Simulation summary

[harmonic transition-state theory on RPBE//rev-vdW-DF2] surface reaction CH₃CH(CH₃)OH(ads) → CH₃CH(CH₃)O(ads) + H(ads) on Cp-covered Ru(0001) (1.9 Cp nm⁻²), 1.59 nm² cell (remark: may be too fast, as any rise to the separated fragments isn't counted; the reactant is unbound in this method, so this means little): log10(k_1/s⁻¹), forward step, T = 200 °C = 7.9, log10(k_1/s⁻¹), forward step, T = 300 °C = 8.8, log10(k_1/s⁻¹), forward step, T = 400 °C = 9.4